First-principles data

Compound, Space group, Theory, Birefringence magnitude, Refr. index
NiTiO3, R3c, "HSE06, on the structure from r²SCAN+U, of the electrons alone, at long wavelengths", 0.140, 2.287
SrGe3Se4, No. 160, "B3LYP, of the electrons alone, at long wavelengths", 0.033, 2.546
SrLa4Ti4O15, P-3c1, "r²SCAN, of the electrons alone, at long wavelengths", 0.117, 2.350
Ruddlesden–Popper Sr3Ti2O7, -, "r²SCAN, of the electrons alone, at long wavelengths", 0.044, 2.214
LiGeBO3, No. 173, "HSE06, of the electrons alone, at long wavelengths", 0.145, 1.632
Ra(N3)F, No. 129, "HSE06, of the electrons alone, at long wavelengths", 0.292, 1.625
ordered Mg0.75Cd0.25Te2, No. 148, "HSEsol, of the electrons alone, at long wavelengths", 0.109, 3.049
yttrium chromium tungsten oxide YCrWO6, No. 149, "HSE06, on the structure from r²SCAN, of the electrons alone, at long wavelengths", 0.205, 2.093